## gas-phase reaction Se(iPr)2 → Se(iPr) + iPr
r2SCAN-D4//PBE0-D3(BJ) results
bond dissociation enthalpy at 298 K: 239.9 kJ/mol

## the gas-phase reaction Pt(CO)3(PEt3) → Pt(CO)2(PEt3) + CO
ωB97M(2)//PBE0-D3(BJ) results
remark: not checked against measurements
bond dissociation enthalpy at 298 K: 72.8 kJ/mol

## gas-phase reaction AlH2 → AlH + H
r2SCAN-D4//PBE0-D3(BJ) results
remark: not checked against measurements
bond dissociation enthalpy at 298 K: 230.5 kJ/mol

## gas-phase reaction Li(NEtMe) → Li + NEtMe
CCSD(T)//PBE0-D3(BJ) results
remark: not checked against measurements
bond dissociation enthalpy at 298 K: 250.2 kJ/mol

## the gas-phase reaction Nb(O)H3 → Nb(O)H2 + H
ωB97M(2)//PBE0-D3(BJ) results
remark: not checked against measurements
bond dissociation enthalpy at 298 K: 288.5 kJ/mol

## gas-phase reaction CuCl → Cu + Cl
ωB97M-V//PBE0-D3(BJ) results
bond dissociation enthalpy at 298 K: 374.9 kJ/mol
Gibbs energy of reaction at 298 K and 1 bar: 347 kJ/mol
Gibbs energy of reaction at 500 K and 1 bar: 327 kJ/mol
Gibbs energy of reaction at 700 K and 1 bar: 307 kJ/mol

## gas-phase reaction Cr(CO)5(PMe3) → Cr(CO)4(PMe3) + CO
r2SCAN-D4//PBE0-D3(BJ) results
remark: this method missed its lab check
bond dissociation enthalpy at 298 K: 196.3 kJ/mol

## gas-phase reaction Hf(NMe2)4(OH2) → Hf(NMe2)4 + H2O
ωB97M(2)//PBE0-D3(BJ) results
remark: not checked against measurements; a species has a lower, rearranged form
bond dissociation enthalpy at 298 K: 30.4 kJ/mol

## gas-phase reaction MoO2(tBu-amd)2 → MoO(tBu-amd)2 + O, tBu-amd: N,N'-di-tert-butylacetamidinato
ωB97M-V//PBE0-D3(BJ) results
remark: not checked against measurements; the functionals disagree widely
bond dissociation enthalpy at 298 K: 489.9 kJ/mol
Gibbs energy of reaction at 298 K and 1 bar: 451 kJ/mol
Gibbs energy of reaction at 500 K and 1 bar: 423 kJ/mol
Gibbs energy of reaction at 700 K and 1 bar: 394 kJ/mol

## gas-phase reaction Zr(NMe2)4(CO) → Zr(NMe2)4 + CO
PBE0-D3(BJ) results
remark: not checked against measurements
bond dissociation enthalpy at 298 K: 19.5 kJ/mol
reaction entropy at 298 K and 1 bar: 146 J/(mol K)

## gas-phase reaction Ti(SiH3)Cl3 → Ti(SiH3)Cl2 + Cl
PBE0-D3(BJ) results
bond dissociation enthalpy at 298 K: 412.4 kJ/mol
reaction entropy at 298 K and 1 bar: 159 J/(mol K)

## gas-phase reaction TiCl3 → TiCl2 + Cl
PBE0-D3(BJ) results
bond dissociation enthalpy at 298 K: 433.9 kJ/mol
reaction entropy at 298 K and 1 bar: 133 J/(mol K)

## the gas-phase reaction Sc(hmds)3 → Sc(hmds)2 + hmds, hmds: bis(trimethylsilyl)amido
ωB97M(2)//PBE0-D3(BJ) results
remark: not checked against measurements
bond dissociation enthalpy at 298 K: 484.8 kJ/mol

## gas-phase reaction WO2F2 → WO2F + F
ωB97M(2)//PBE0-D3(BJ) results
bond dissociation enthalpy at 298 K: 579.2 kJ/mol

## gas-phase reaction TaF4(NCO) → TaF4 + NCO
CCSD(T)//PBE0-D3(BJ) results
remark: not checked against measurements
bond dissociation enthalpy at 298 K: 439.3 kJ/mol

## gas-phase reaction ReCp(CO)2(OH2) → ReCp(CO)2 + H2O
CCSD(T)//PBE0-D3(BJ) results
remark: not checked against measurements
bond dissociation enthalpy at 298 K: 97.6 kJ/mol

## gas-phase reaction Ga(SiH3)Cl2 → Ga(SiH3)Cl + Cl
ωB97M(2)//PBE0-D3(BJ) results
remark: not checked against measurements
bond dissociation enthalpy at 298 K: 419.9 kJ/mol

## the gas-phase reaction Zr(NMe2)3 → Zr(NMe2)2 + NMe2
ωB97M(2)//PBE0-D3(BJ) results
remark: not checked against measurements; a ground state's spin is unsure
bond dissociation enthalpy at 298 K: 385.2 kJ/mol

## gas-phase reaction Mo(OH)5 → Mo(OH)4 + OH
ωB97M(2)//PBE0-D3(BJ) results
remark: not checked against measurements
bond dissociation enthalpy at 298 K: 362.7 kJ/mol

## the gas-phase reaction AsH2Br → AsH2 + Br
CCSD(T)//PBE0-D3(BJ) results
bond dissociation enthalpy at 298 K: 249.1 kJ/mol

## gas-phase reaction ZnH(NH2) → ZnH + NH2
ωB97M(2)//PBE0-D3(BJ) results
remark: not checked against measurements
bond dissociation enthalpy at 298 K: 364.3 kJ/mol

## gas-phase reaction Co(acac)(C2H4)2 → Co(C2H4)2 + acac, acac: acetylacetonato
ωB97M(2)//PBE0-D3(BJ) results
remark: not checked against measurements; far from the other functionals; a ground state's spin is unsure
bond dissociation enthalpy at 298 K: 282.9 kJ/mol

## gas-phase reaction B(OEt)3 → B(OEt)2 + OEt
ωB97M-V//PBE0-D3(BJ) results
remark: not checked against measurements
bond dissociation enthalpy at 298 K: 566.2 kJ/mol
Gibbs energy of reaction at 298 K and 1 bar: 501 kJ/mol
Gibbs energy of reaction at 500 K and 1 bar: 455 kJ/mol
Gibbs energy of reaction at 700 K and 1 bar: 409 kJ/mol

## gas-phase reaction InCl(NMe2)2 → In(NMe2)2 + Cl
CCSD(T)//PBE0-D3(BJ) results
remark: not checked against measurements; a structure keeps a stray imaginary mode; the program warned about an electronic state
bond dissociation enthalpy at 298 K: 386.2 kJ/mol